Computed values

Calculations on B19 WIr(110) (space group No. 51) (3.5 Å film) with r²SCAN+SOC yield a DOS within ~0.2 eV of E_F of 0.739 states/eV per atom.
With HSE06, we obtain for a (101) film of CoIn2 (about 8 Å thick, with Fe for the outermost Co) (remark: doubtful: the cells may be in different spin or electronic states, so their differences needn't come from the stated change) a DOS within ~0.2 eV of E_F of 0.308 states/eV per atom.
Calculations on tetragonal VRh₈ (space group No. 139) with HSE06 yield a DOS within ~0.2 eV of E_F of 0.730 states/eV per atom.
With r2SCAN, we obtain for the (001) surface of VP4 (space group C2/c) (8.1 Å film) a DOS within ~0.2 eV of E_F of 0.532 states/eV per atom.
With PBEsol, we obtain for SrNiAgGe (space group P4/nmm) a DOS within ~0.2 eV of E_F of 0.647 states/eV per atom, a VRH shear modulus G of 18.05 GPa, a modulus of elasticity (Hill average) of 48.69 GPa, an elastic stiffness constant C11 of 87.29 GPa, an elastic stiffness constant C12 of 32.28 GPa and an elastic stiffness constant C13 of 42.79 GPa.
Calculations on the (001) surface of Fe2Ni (space group Cmcm) (8.5 Å film) with PBEsol yield a DOS within ~0.2 eV of E_F of 1.021 states/eV per atom, a spin polarisation near the Fermi level of -51.18 % and a maximum site-projected spin moment of 2.916 Bohr magnetons.
With r2SCAN, we obtain for orthorhombic Hf₂Nb₂CN₂(010) (space group No. 44) (8.9 Å film) a DOS within ~0.2 eV of E_F of 0.409 states/eV per atom.
Calculations on monoclinic Zr₂CoNi(100) (space group No. 11) (9.8 Å film) with HSE12 yield a DOS within ~0.2 eV of E_F of 0.580 states/eV per atom.
With LDA, we obtain for monoclinic Ca₃Pt₄Ga₂(110) (space group No. 12) (7.8 Å film) (remark: doubtful) a DOS within ~0.2 eV of E_F of 0.452 states/eV per atom.
Calculations on orthorhombic Ba₂CuZn (space group No. 38) with r2SCAN yield a DOS within ~0.2 eV of E_F of 0.814 states/eV per atom and a mean carrier speed at the Fermi energy of 3.430 10⁵ m/s.
With PBEsol+D3(BJ), we obtain for hexagonal In₂PAs(112̄0) (space group No. 187) (5.8 Å film) (remark: doubtful) a DOS within ~0.2 eV of E_F of 0.471 states/eV per atom.
With TM, we obtain for Ti3Pd3Ge2Si (space group P-62m) a DOS within ~0.2 eV of E_F of 0.472 states/eV per atom.
Calculations on tetragonal ZrBi (space group No. 129) with PBEsol yield a DOS within ~0.2 eV of E_F of 0.580 states/eV per atom and a mean carrier speed at the Fermi energy of 5.247 10⁵ m/s.
With r2SCAN, we obtain for hexagonal Sc₂PdGa₃(101̄0) (space group No. 194) (9.1 Å film) a DOS within ~0.2 eV of E_F of 0.661 states/eV per atom.
Calculations on tetragonal NbPd₃Zn₂(110) (space group No. 123) (4.0 Å film) with r2SCAN yield a DOS within ~0.2 eV of E_F of 0.752 states/eV per atom.
With r2SCAN, we obtain for a film with its surfaces parallel to the (100) planes of NbPt₆Ni₂ (about 11 Å thick (on the ordered crystal's own axes), with Ir for the outermost Pt) a DOS within ~0.2 eV of E_F of 1.028 states/eV per atom.
With r2SCAN, we obtain for CrB-type YSi(001) (22.8 Å film) a DOS within ~0.2 eV of E_F of 0.514 states/eV per atom.
Calculations on the (001) surface of Sr3Au2Sn2 (space group C2/m) (22.7 Å film) with HSE06 yield a DOS within ~0.2 eV of E_F of 0.550 states/eV per atom.
Calculations on cubic Pt₃Al (space group No. 221) with LDA yield a DOS within ~0.2 eV of E_F of 0.672 states/eV per atom and a mean carrier speed at the Fermi energy of 3.851 10⁵ m/s.
With MGGAC, we obtain for a film with its surfaces parallel to the (100) planes of NiAu₅ (about 13 Å thick ({100} on the underlying tetragonal axes), with Cu for the outermost Au) a DOS within ~0.2 eV of E_F of 0.439 states/eV per atom.
Calculations on the (100) surface of Sc5Si2Te2 (space group Cmce) (14.2 Å film) with HSE06 yield a DOS within ~0.2 eV of E_F of 0.713 states/eV per atom.
Calculations on the (001) surface of TaNbC2 (space group I41/amd) (6.7 Å film) with PBEsol yield a DOS within ~0.2 eV of E_F of 0.385 states/eV per atom.
With r²SCAN+SOC, we obtain for cubic ScAuCuGa(110) (space group No. 216) (4.5 Å film) a DOS within ~0.2 eV of E_F of 0.446 states/eV per atom.
With WC, we obtain for hexagonal Pd₂Sn₃ (space group No. 194) a DOS within ~0.2 eV of E_F of 0.344 states/eV per atom.
With HSE06, we obtain for orthorhombic Co₄PdNi(110) (space group No. 38) (5.4 Å film) (remark: doubtful: the cells may be in different spin or electronic states, so their differences needn't come from the stated change) a DOS within ~0.2 eV of E_F of 0.220 states/eV per atom, a spin polarisation near the Fermi level of -5.46 % and a maximum site-projected spin moment of 2.325 Bohr magnetons.
With LDA, we obtain for tetragonal Ir₂AuZn₃ (space group No. 123) a DOS within ~0.2 eV of E_F of 0.303 states/eV per atom.
With HSE06, we obtain for tetragonal HfPdCu(110) (space group No. 107) (11.9 Å film) a DOS within ~0.2 eV of E_F of 0.394 states/eV per atom.
With HSE06, we obtain for the (100) surface of PtCu3 (space group I4/mmm) (3.7 Å film) (remark: doubtful) a DOS within ~0.2 eV of E_F of 0.304 states/eV per atom.
Calculations on tetragonal V₃Mo₂Rh(110) (space group No. 123) (6.4 Å film) with r2SCAN yield a DOS within ~0.2 eV of E_F of 1.058 states/eV per atom.
With HSE06, we obtain for hexagonal La₃RhPt₂In₃ (space group No. 189) a DOS within ~0.2 eV of E_F of 0.614 states/eV per atom.
Calculations on the (11-20) surface of CaCuZnAl (space group R3m) (6.4 Å film) with r²SCAN+D3(BJ) yield a DOS within ~0.2 eV of E_F of 0.513 states/eV per atom.
With HSE03, we obtain for hexagonal MgScPt(101̄0) (space group No. 189) (18.4 Å film) a DOS within ~0.2 eV of E_F of 0.597 states/eV per atom.